amorphous InGaZnO4 quenched at 270 K/ps, Ga atom (bonded to 5 O; to 4 O without the defect; 2.56 Å from the defect) at interstitial H (charge -1; as a hydroxyl; nearest metals Ga at 2.5 Å, Ga at 2.6 Å, Zn at 2.6 Å, Ga at 2.8 Å and Zn at 2.9 Å) by DFT (r2SCAN) (remark: such values missed their lab check; a learned potential made the glass; it may ionize in a larger cell; metals trap two of the electrons, and in HSE06 such forms are almost never as stable as charge +1) => quadrupole coupling C_Q of ⁷¹Ga 26.3 MHz, field-gradient asymmetry η 0.51
amorphous Ga2O3, Ga atom (bonded to 4 O at 1.83 to 1.93 Å), quenched, defect-free, sample ID 1 by DFT (r2SCAN) (remark: such values missed their lab check; a learned potential made the glass) => quadrupole coupling C_Q of ⁷¹Ga -12.3 MHz, field-gradient asymmetry η 0.07
amorphous In-Ga oxide (In:Ga = 1:2), Ga atom (bonded to 5 O; 3.46 Å from the defect) at an O vacancy holding one H (charge +1; as H on metal; the missing O was bonded to 1 In and 3 Ga; nearest metals Ga at 2.1 Å, Ga at 2.1 Å, In at 2.2 Å, Ga at 2.4 Å and Ga at 3.2 Å) by HSE06 on r2SCAN geometries (remark: such values missed their lab check; a learned potential made the glass) => quadrupole coupling C_Q of ⁷¹Ga -20.7 MHz
amorphous In-Ga oxide (In:Ga = 1:1), Ga atom (bonded to 5 O; 3.42 Å from the defect) at an O vacancy holding two H (charge +2; as one H on metal and a hydroxyl; the missing O was bonded to 1 In and 2 Ga; nearest metals In at 2.0 Å, Ga at 2.2 Å, Ga at 2.2 Å, Ga at 3.2 Å and In at 3.3 Å) by HSE06 on r2SCAN geometries (remark: such values missed their lab check; a learned potential made the glass; the structure isn't a minimum in HSE06) => quadrupole coupling C_Q of ⁷¹Ga -15.6 MHz
amorphous ternary oxide containing indium and gallium in a mole ratio of 3 to 1, Ga atom (bonded to 4 O; 3.47 Å from the defect) at interstitial H (charge -1; as a hydroxyl; nearest metals In at 2.6 Å, In at 2.6 Å, In at 2.7 Å, Ga at 2.8 Å and Ga at 2.9 Å) by LAK on r2SCAN geometries (remark: such values missed their lab check; a learned potential made the glass; it may ionize in a larger cell; metals trap two of the electrons, and in HSE06 such forms are almost never as stable as charge +1) => quadrupole coupling C_Q of ⁷¹Ga 19.8 MHz
a-InGaZnO (In:Ga:Zn = 2:2:1), Ga atom (bonded to 5 O; 3.76 Å from the defect) at interstitial H (charge -1; as H on metal; nearest metals Ga at 1.5 Å, Ga at 2.5 Å, In at 2.6 Å, In at 3.0 Å and In at 3.1 Å) by DFT (r2SCAN) (remark: such values missed their lab check; a learned potential made the glass; usually not the lowest form at this charge; includes a lasting rearrangement of the glass) => quadrupole coupling C_Q of ⁷¹Ga -20.8 MHz, field-gradient asymmetry η 0.25